Calculated properties

MoN2Ti (space group P-3m1, trigonal), (10-10) surface, t_film = 4.9 Å | LDA (remark: doubtful: it includes the strain energy of another functional's geometry) | surface energy 2.41 J/m²
Ge2SiC (space group R3m) | LDA | volume 16.1 Å³ per atom
HSi3, 2D sheet, outermost H replaced by Br | LDA | ionization energy 5.49 eV
F6K2MgMn (space group C2/m, monoclinic), (110) surface, t_film = 6.2 Å | LDA | largest spin moment on one atom 4.838 μB
hexagonal Bi2Ge2Te5 | LAK | theoretical widest gap near the Fermi level 0.701 eV | theoretical gap between filled and empty levels 0.701 eV
cubic O2Sn (space group Pa-3, cubic), (001) surface, t_film = 7.7 Å | PBEsol | mean distance to the nearest neighbour 2.014 Å | distance between the film's outermost nuclei 6.823 Å | shortest distance between two atoms 1.970 Å
CdSeTeZn (space group P3m1, trigonal), (11-20) surface, t_film = 4.3 Å | LAK | theoretical band gap 2.83 eV
L12 Mg3Sn | PET-OMAD-S (machine-learned potential) | volume 21.8 Å³ per atom
Sn2Si4C5Ge (space group Cm) | LAK | density of states within about 0.4 eV of the Fermi level 0.093 states/eV per atom
HfVTe4 (space group P2/m), sheet, 1 layer | LDA | density of states within about 0.2 eV of the Fermi level 0.596 states/eV per atom | spin polarisation near the Fermi level 63.96 % | largest spin moment on one atom 1.308 μB
CoLuSeTe (space group P3m1, trigonal), (11-20) surface, t_film = 7.5 Å | LDA | mean distance to the nearest neighbour 2.454 Å | distance between the film's outermost nuclei 5.987 Å | shortest distance between two atoms 2.261 Å
Cu2FeS4Sn (space group Fmm2, orthorhombic), gallium at the tin position, 1-in-4 replacement | PET-OMat-S (machine-learned potential) | substitution energy -0.88 eV
β-NNb2 (space group P-31m, trigonal), (10-10) surface, t_film = 9.1 Å | r²SCAN | work function 3.82 eV
NbMoSSe3 (space group P3m1), As substituting for S, 1 in 4 | r²SCAN (remark: doubtful: it includes the strain energy of another functional's geometry) | substitution energy 2.02 eV
cubic double perovskite Ba2NaO6Os, neutral oxygen vacancy, calculated in a cell of 30 atoms | HSE06 | net spin moment of the cell 5 μB | largest spin moment on one atom 0.767 μB
Ca2N (space group R-3m) | WC | density of states within about 0.2 eV of the Fermi level 0.301 states/eV per atom | mean Fermi velocity 4.610 10⁵ m/s